First-principles data

Crystal & Space group & Case & Theory & Result \\
\hline
Tl9SmTe6 & I4/m & neutral Sm vacancy, Sm-rich & r²SCAN+rVV10 & unrelaxed formation energy 5.61 eV \\
YIr$_{4}$B$_{4}$ & P4$_{2}$/n, no. 86 & point defect Vac$_{\mathrm{Y}}$[0], Y-rich & r2SCAN meta-GGA & unrelaxed formation energy 4.74 eV; change of net moment 0.0 μB \\
PbTi$_{3}$O$_{7}$ & P2$_{1}$/m, no. 11 & point defect Vac$_{\mathrm{Ti}}$[0], 2e site (0.69, 0.25, 0.57), under Ti-rich conditions & r2SCAN meta-GGA & unrelaxed formation energy 16.90 eV; change of net moment 2 μB \\
Sm$_{2}$ErYP$_{4}$ & P2/m, no. 10 & point defect Vac$_{\mathrm{P}}$[0], Wyckoff 2n, x = 0.26, y = 0.5, z = 0.25, phosphorus-rich growth & r2SCAN meta-GGA & unrelaxed formation energy 3.57 eV \\